DFT results

| Crystal | Space group | Method | Shear modulus [GPa] | Young's modulus [GPa] |
|---|---|---|---|---|
| Y$_3$Cu$_2$In$_3$ | P$\bar{6}$2m, No. 189 | r²SCAN+rVV10 | 37 | 95 |
| CaAg$_2$O$_4$ | I4$_1$/a, No. 88 | r²SCAN+U | 49 | 129 |
| Sc3Fe2Si3 | Cmcm | DFT (PBEsol) | 86 | 213 |
| Ag$_2$HfTe$_3$ | C2/m, No. 12 | r²SCAN+rVV10 | 19 | 50 |
| ThMnSi$_2$ | Cmcm, No. 63 | DFT (r2SCAN) | 73 | 176 |
| Hf2SiSe2 | R-3m | r²SCAN+rVV10 | 29 | 72 |
| ScCu$_3$Al$_2$ | P6$_3$/mmc, No. 194 | DFT (r2SCAN) | 68 | 172 |
| Fe6CoAl | R-3m | DFT (r2SCAN) | 92 | 234 |
| Sc2HfN3 | P-3m1 | DFT (r2SCAN) | 181 | 431 |
| Sc3PbS | Pnma | DFT (r2SCAN) | 41 | 105 |
| Fe$_3$Pt$_4$Cu | P4/mmm, No. 123 | DFT (r2SCAN) | 82 | 218 |
| stannite Cu$_2$HgSiTe$_4$ | I$\bar{4}$2m, No. 121 | DFT (r2SCAN) | 24 | 63 |